* ZrNiSi (No. 139), (001) slab, film thickness 19.4 Å: r2SCAN meta-GGA D(E) averaged from about 0.2 eV below to about 0.2 eV above EF 0.628 states/eV per atom
* NbNi2 (No. 63), (110) slab, film thickness 7.7 Å: optB86b-vdW D(E) averaged from about 0.2 eV below to about 0.2 eV above EF 0.709 states/eV per atom
* La2Ni2Zn (No. 71), (100) slab, film thickness 8.6 Å: HSE12s+SOC D(E) averaged from about 0.2 eV below to about 0.2 eV above EF 0.722 states/eV per atom
* CoNi2Sn4 (C2/m), (110) surface, 3.8 Å film: r2SCAN+rVV10 D(E) averaged from about 0.2 eV below to about 0.2 eV above EF 0.520 states/eV per atom, spin polarization around the Fermi energy -20.64 %, max. atomic spin moment ms 1.955 Bohr magnetons
* Mo3RuCo2Si3 (No. 156), (11-20) slab, film thickness 5.9 Å: DFT (PBEsol) D(E) averaged from about 0.2 eV below to about 0.2 eV above EF 0.754 states/eV per atom
* Hf3TaNi2 (No. 42): BEEF-vdW D(E) averaged from about 0.2 eV below to about 0.2 eV above EF 0.860 states/eV per atom
* Ti4IrAu (No. 123): r2SCAN+SOC D(E) averaged from about 0.2 eV below to about 0.2 eV above EF 0.452 states/eV per atom
* MgHfZn, thin (100)-oriented layer, ~8 Å thick, outermost Mg replaced by In: WC D(E) averaged from about 0.2 eV below to about 0.2 eV above EF 0.776 states/eV per atom
* CaNiGe (No. 129): HSE06 hybrid DFT D(E) averaged from about 0.2 eV below to about 0.2 eV above EF 0.526 states/eV per atom
* BaAgVTe3 (No. 11), (100) slab, film thickness 7.8 Å: DFT (PBEsol) D(E) averaged from about 0.2 eV below to about 0.2 eV above EF 0.535 states/eV per atom, spin polarization around the Fermi energy 98.18 %, max. atomic spin moment ms 2.082 Bohr magnetons
* NbCoTe2 (No. 64), isolated sheet, 1L nanosheet: HSE06+D3(BJ) D(E) averaged from about 0.2 eV below to about 0.2 eV above EF 0.331 states/eV per atom
* ordered W0.5Mo0.5Pd2 (No. 123), (110) slab, film thickness 7.7 Å: DFT (PBEsol) D(E) averaged from about 0.2 eV below to about 0.2 eV above EF 0.829 states/eV per atom
* U2Ir2Sn (P4/mbm), (100) surface, 3.8 Å film: rVV10 D(E) averaged from about 0.2 eV below to about 0.2 eV above EF 1.911 states/eV per atom, spin polarization around the Fermi energy 55.24 %, max. atomic spin moment ms 1.992 Bohr magnetons
* YPd2Sb, (11-20) film, about 11 Å thick (on the ordered crystal's own axes), with Ag for the outermost Pd: BLYP D(E) averaged from about 0.2 eV below to about 0.2 eV above EF 0.478 states/eV per atom
* V2Ni3 (Cmcm), (001) surface, 8.2 Å film: r2SCAN+rVV10 D(E) averaged from about 0.2 eV below to about 0.2 eV above EF 0.947 states/eV per atom, spin polarization around the Fermi energy 28.22 %, max. atomic spin moment ms 1.494 Bohr magnetons
* Mn2ZnGa (Fm-3m), (110) surface, 4.1 Å film: HSE06 hybrid DFT D(E) averaged from about 0.2 eV below to about 0.2 eV above EF 0.404 states/eV per atom, max. atomic spin moment ms 4.361 Bohr magnetons
* YMnSiN, thin (100)-oriented layer, thickness ≈ 7 Å, indices referred to the ordered cell: DFT (PBEsol) D(E) averaged from about 0.2 eV below to about 0.2 eV above EF 0.545 states/eV per atom, spin polarization around the Fermi energy -14.74 %, max. atomic spin moment ms 2.546 Bohr magnetons
* Hf2ZnIn (No. 123), (110) slab, film thickness 4.3 Å: HISS D(E) averaged from about 0.2 eV below to about 0.2 eV above EF 1.092 states/eV per atom
* In3PAs2 (No. 164): DFT (PBEsol) (remark: doubtful) D(E) averaged from about 0.2 eV below to about 0.2 eV above EF 0.505 states/eV per atom
* Ag2Cu7 (P-31m): r2SCAN meta-GGA D(E) averaged from about 0.2 eV below to about 0.2 eV above EF 0.270 states/eV per atom
* Mg2Sc2Ag3 (No. 166): BLYP D(E) averaged from about 0.2 eV below to about 0.2 eV above EF 0.571 states/eV per atom
* Au3InAl (No. 11): r2SCAN-L D(E) averaged from about 0.2 eV below to about 0.2 eV above EF 0.281 states/eV per atom
* ScNi, thin (110)-oriented layer, ~9 Å thick, outermost Ni replaced by Cu: DFT (PBEsol) D(E) averaged from about 0.2 eV below to about 0.2 eV above EF 0.959 states/eV per atom
* YbRu2Si2 (No. 139): DFT (PBEsol) D(E) averaged from about 0.2 eV below to about 0.2 eV above EF 2.642 states/eV per atom